DFT results

Task: estimate the LDA result for a NiFeB2(010) slab (Pmc2_1) (7.8 Å thick film) (remark: doubtful).
Answer: surface energy 3.4 J/m2

Q: What does MACE-MPA-0 (machine-learned potential) give for Sn2SiGeO8 (Immm)?
A: The shear modulus (Hill average) is 113.0 GPa, the Young's modulus (Hill average) is 286.3 GPa, the highest zone-centre vibration of the computed cell is 777.2 cm⁻¹ and the energy of mixing from SnSiO4 and SnGeO4 in the Cmmm structure is 2.442 meV/atom.